Simulation summary

Compound; Symmetry; System; Method; Remark; Result
Si8CGe7; Amm2; As substituting for Ge (site 2 of 4), 14.3% As; TPSS; -; D(E) averaged from about 0.4 eV below to about 0.4 eV above EF 0.135 states/eV per atom
ordered Hf0.75Ti0.25N; I4/mmm; point defect P_N (next to 4 Hf and 2 Ti), 1 in 16; WC; -; D(E) averaged from about 0.4 eV below to about 0.4 eV above EF 0.370 states/eV per atom
AlNbTiC; P-3m1; point defect W_Ti, 1 in 8; GGA-PBEsol; -; D(E) averaged from about 0.4 eV below to about 0.4 eV above EF 0.358 states/eV per atom
Mn9Ag2IrN3; P-3m1; -; GGA-PBE; doubtful; D(E) averaged from about 0.4 eV below to about 0.4 eV above EF 0.691 states/eV per atom
ordered Nb0.25Ta0.75Si; Pmm2; -; DFT-LDA; -; D(E) averaged from about 0.4 eV below to about 0.4 eV above EF 0.423 states/eV per atom
Pd3Pt2Ti3Si8; Pm; neutral point defect V_Pt (11-fold site), 32-atom cell; GGA-PBEsol; -; D(E) averaged from about 0.4 eV below to about 0.4 eV above EF 0.510 states/eV per atom
ordered Ta0.5Nb0.5Co3; P4/mmm; -; PW91; -; D(E) averaged from about 0.4 eV below to about 0.4 eV above EF 1.013 states/eV per atom
Co3NiSi4; R3; Mn substituting for Ni, 1 in 4; GGA-PBE; -; D(E) averaged from about 0.4 eV below to about 0.4 eV above EF 0.364 states/eV per atom
NiCoFe; I4mm; point defect Zn_Ni, 20% Zn; GGA-PBEsol; -; "D(E) averaged from about 0.4 eV below to about 0.4 eV above EF 1.127 states/eV per atom; spin polarization near the Fermi level -48.41 %; total magnetic moment per cell 22.23 Bohr magnetons; largest atomic spin magnetic moment 2.437 Bohr magnetons"
Ge5C3; Pmm2; -; GFN1-xTB (tight binding); -; D(E) averaged from about 0.4 eV below to about 0.4 eV above EF 0.028 states/eV per atom
Ta2LiS4; -; neutral point defect V_Ta in a sheet, 28-atom cell; GGA-PBEsol; -; D(E) averaged from about 0.4 eV below to about 0.4 eV above EF 0.341 states/eV per atom
AuScGe; P63mc; -; r²SCAN; doubtful; D(E) averaged from about 0.4 eV below to about 0.4 eV above EF 0.186 states/eV per atom
AlTi4Si3; I4/mmm; point defect As_Si (next to 2 Al, 2 Si and 8 Ti), 1 in 12; GGA-PBEsol; -; D(E) averaged from about 0.4 eV below to about 0.4 eV above EF 0.629 states/eV per atom
ordered Zr0.5Ti0.5Te2; -; two-dimensional crystal; DFT-LDA; -; D(E) averaged from about 0.4 eV below to about 0.4 eV above EF 0.420 states/eV per atom
NbPS; C2/m; -; GGA-PBE; doubtful: the average over energy may be far from the value at the Fermi level itself, and can even change the other way; D(E) averaged from about 0.4 eV below to about 0.4 eV above EF 0.515 states/eV per atom
Chevrel-phase lanthanum molybdenum sulfide; -; point defect Cl_S (4-fold site), 1 in 16; r²SCAN; doubtful; D(E) averaged from about 0.4 eV below to about 0.4 eV above EF 0.180 states/eV per atom
L12 PbPt3; Pm-3m; neutral point defect O_i, 32-atom cell; GGA-PBEsol; -; D(E) averaged from about 0.4 eV below to about 0.4 eV above EF 0.442 states/eV per atom
Ti4Fe3Co; Im-3m; -; r²SCAN; doubtful; "D(E) averaged from about 0.4 eV below to about 0.4 eV above EF 0.508 states/eV per atom; spin polarization near the Fermi level 33.53 %; largest atomic spin magnetic moment 1.223 Bohr magnetons"
Sc6NiTe2; P31m; Se substituting for Te, 1 in 6; vdW-DF-cx; -; D(E) averaged from about 0.4 eV below to about 0.4 eV above EF 1.088 states/eV per atom
orthorhombic NiGe; Pnma; -; PW91; -; D(E) averaged from about 0.4 eV below to about 0.4 eV above EF 0.304 states/eV per atom
NaFeAs; P4/nmm; Cd substituting for Na, 1 in 8; GGA-PBE; -; "D(E) averaged from about 0.4 eV below to about 0.4 eV above EF 0.674 states/eV per atom; total magnetic moment per cell 0.000 Bohr magnetons; largest atomic spin magnetic moment 1.841 Bohr magnetons"
Zr2S3Te; P3m1; neutral Te vacancy, 24-atom cell; r2SCAN+D3(BJ)-ATM+SOC; -; D(E) averaged from about 0.4 eV below to about 0.4 eV above EF 0.443 states/eV per atom
W2VNb; P2/m; point defect Re_W (next to 4 V and 4 W), 12.5% Re; GGA-PBE; -; D(E) averaged from about 0.4 eV below to about 0.4 eV above EF 0.713 states/eV per atom
TaNb2VO8; P-1; -; GGA-PBE; -; "D(E) averaged from about 0.4 eV below to about 0.4 eV above EF 0.477 states/eV per atom; spin polarization near the Fermi level 37.29 %; largest atomic spin magnetic moment 2.072 Bohr magnetons"
TaNbCN; Pmm2; -; r2SCAN+SOC; -; D(E) averaged from about 0.4 eV below to about 0.4 eV above EF 0.499 states/eV per atom
ReSnS4; P-6m2; point defect I_S (next to 3 Re), 1 in 16; PBE+D3(BJ); -; D(E) averaged from about 0.4 eV below to about 0.4 eV above EF 0.454 states/eV per atom
NiCo4Fe; P3m1; under +1% of biaxial strain in the (0001) plane; PW91; -; "D(E) averaged from about 0.4 eV below to about 0.4 eV above EF 0.972 states/eV per atom; spin polarization near the Fermi level -54.11 %; largest atomic spin magnetic moment 2.454 Bohr magnetons"
antimony arsenide; R3m; -; r²SCAN; -; D(E) averaged from about 0.4 eV below to about 0.4 eV above EF 0.145 states/eV per atom
NbHfBa2O6; P4/mmm; -; DFT-LDA; -; D(E) averaged from about 0.4 eV below to about 0.4 eV above EF 0.199 states/eV per atom
AlCu3; P21/m; neutral point defect V_Cu (next to 1 Al and 11 Cu), 32-atom cell; GGA-PBEsol; -; D(E) averaged from about 0.4 eV below to about 0.4 eV above EF 0.287 states/eV per atom
VWC2; Pmm2; point defect B_C (next to 4 V and 2 W), 25% B; AM05; -; "D(E) averaged from about 0.4 eV below to about 0.4 eV above EF 0.784 states/eV per atom; total magnetic moment per cell 0.000 Bohr magnetons; largest atomic spin magnetic moment 0.000 Bohr magnetons"
Cu4Hf3Ge2; P-62m; neutral point defect C_i, 27-atom cell; DFT-LDA; -; D(E) averaged from about 0.4 eV below to about 0.4 eV above EF 0.308 states/eV per atom